Q: What does rev-vdW-DF2//r²SCAN+rVV10 give for the etch step (*Si)SiH3 + *Ge-H → *Si-*Ge + SiH4(g) (SiH4 leaving, with a neighbour's H; once the site has reacted with 2 H2) on Si0.5Ge0.5(100)-(2×1), with one H on each dimer atom (at the Si that starts bonded to H at 1.48, H at 1.49, H at 1.49 and Si at 2.35 Å, whose 2.35 Å bond breaks, 1.22 nm² cell) (remark: r2SCAN+rVV10 missed its lab check on desorption; may include the relief of strain in an etched pit; one random arrangement of the alloy)?
A: The energy change on reaction to the separated products is 1.66 eV.

Task: estimate the RPBE//rev-vdW-DF2 result for the reaction Zr(CH3O)(MeCp)2(CH3)* → Zr(cyclo[C(CH3)CHCCHCH])(CH3O)(MeCp)(CH3)* + H* on Al-terminated D023-ZrAl3(110) (remark: this method puts whole depositions too far uphill).
Answer: surface reaction energy ΔE, each adsorbate in its own cell -0.30 eV

Task: estimate the optB88-vdW//rev-vdW-DF2 result for H transfer from adsorbed CH3CHCH3 to the Mo/Si-terminated tetragonal MoSi2(110) surface to give CH3CCH3* and H* (remark: not checked against measurements).
Answer: surface reaction energy ΔE, each adsorbate in its own cell 0.17 eV

Q: What does r²SCAN+rVV10//rev-vdW-DF2 give for the dissociation of adsorbed SiI3OH into adsorbed SiI3 and OH on the Si-terminated Mo5Si3(110) surface (remark: not checked against measurements; an adsorbed state has a lower form, perhaps behind a barrier)?
A: The surface reaction energy ΔE, each adsorbate in its own cell is -0.93 eV.